DFT results

| crystal | space group | functional | remark | net magnetic moment [μB per atom] |
|---|---|---|---|---|
| γ-lithium iron(III) oxide | I4<sub>1</sub>/amd | r2SCAN+U | - | 0.00 |
| trigonal CaFeIO<sub>6</sub> | P312 | r²SCAN | - | 0.00 |
| monoclinic CsScSnO<sub>4</sub> | C2/m | r²SCAN | - | 0.00 |
| Rb3Ag2F11 | I4/mmm | r²SCAN | - | 0.00 |
| tetragonal HfZr<sub>2</sub>O<sub>6</sub> | I4<sub>1</sub>/amd | r²SCAN | - | 0.00 |
| orthorhombic Be<sub>2</sub>VN<sub>3</sub> | Cmc2<sub>1</sub> | r²SCAN | - | 0.00 |
| TmPt2Sn | Fm-3m | PBE | 4f moments left out | 0.00 |
| tetragonal BaLaCu<sub>2</sub>O<sub>5</sub> | P4/mmm | PBEsol | the magnetic order is undecided | 0.00 |
| Na₂NiRuO₆ | P2₁/c | r2SCAN+U | - | 0.00 |
| rhombohedral V<sub>3</sub>Tc<sub>2</sub>F<sub>15</sub> | R32 | r2SCAN+U | - | 0.10 |
| LuRh3In2 | P-3m1 | r²SCAN | - | 0.00 |
| tetragonal Pd<sub>2</sub>FeAl | I4/mmm | r²SCAN | - | 0.00 |
| TiReO₄ | Cmmm | r²SCAN | - | 0.00 |
| tetragonal LaNiN | P4<sub>2</sub>/mmc | PBE | - | 0.00 |
| Ir2VGa | I4/mmm | r²SCAN | the magnetic order is undecided | 0.07 |
| CrWCl6 | Cm | r²SCAN | - | 0.00 |
| orthorhombic Rb<sub>3</sub>I<sub>2</sub>Br | Immm | r2SCAN+rVV10 | - | 0.00 |
| orthorhombic Ta<sub>2</sub>OsB<sub>2</sub> | Cmmm | PBE | - | 0.00 |
| tetragonal Cs<sub>2</sub>MnCrO<sub>4</sub> | I-4 | r2SCAN+rVV10 | - | 0.38 |
| cubic Rb<sub>2</sub>AgScF<sub>6</sub> | Fm-3m | r²SCAN | - | 0.00 |
| Ag2SeO4 | Fddd | r2SCAN+rVV10 | - | 0.00 |
| tetragonal MgAlGe | P4/nmm | PBE | - | 0.00 |
| monoclinic La<sub>11</sub>Co<sub>5</sub>Zn<sub>3</sub> | Cm | r²SCAN | - | 0.05 |
| tetragonal TiZn | P4/mmm | LDA | - | 0.00 |